First-principles data

formula; case; method; remark; electron affinity (EA) [eV]
WPCl; isolated sheet, +1% biaxial strain in its plane; DFT-PBEsol; doubtful; 5.53
Ti₂Se₃S₃; isolated sheet, on the lattice of Hf2Se3S3; PBE+SOC; doubtful; 5.05
stannic sulfide; isolated sheet, +1.6% uniaxial strain along a shortest lattice vector; DFT-PBEsol; -; 5.34
MoSeTe; isolated sheet; RPBE; doubtful; 3.49
tungsten(IV) sulfide; isolated sheet, +1% uniaxial strain along a shortest lattice vector; DFT-r2SCAN; -; 4.10
magnesium diiodide; isolated sheet; DFT-r2SCAN; -; 2.36
SnPtSe4; sheet, -1% biaxial strain in its plane; DFT (LDA); -; 4.87
Sn3ZnO4; sheet; HSE06@PBE; doubtful; 2.53